## Ta2Al5Co (space group Cmmm)
DFT (PBEsol) results
remark: not the ground state
net magnetic moment: 0.29 μB per atom

## La6MnZnN2 (space group I4/mmm), -1.2% biaxial strain in the (110) plane
DFT (PBEsol) results
net magnetic moment: 0.34 μB per atom

## WCo2 (space group Immm)
DFT (PBEsol) results
net magnetic moment: 0.27 μB per atom

## antiperovskite Mn4N (space group Pm-3m), +0.5% uniaxial strain along [001]
DFT-LDA results
net magnetic moment: 2.18 μB per atom
expt.: unstrained Mn4N (Pm-3m): saturation moment per atom 0.2 μB

## TiCo2Ga (space group Fm-3m), +4.5% biaxial strain in the (001) plane
r²SCAN+SOC results
net magnetic moment: 0.26 μB per atom
expt.: unstrained TiCo2Ga (L2_1, Fm-3m): saturation moment per atom 0.2 μB

## 2H-VS2
DFT-LDA results
net magnetic moment: 0.00 μB per atom

## MoBr3 (space group R-3c)
DFT (PBEsol) results
remark: not the ground state; doubtful: two programs disagree under PBEsol
net magnetic moment: 0.75 μB per atom

## CsNaMoCl6 (space group P312), +2.4% biaxial strain in the (0001) plane
r2SCAN meta-GGA results
net magnetic moment: 0.22 μB per atom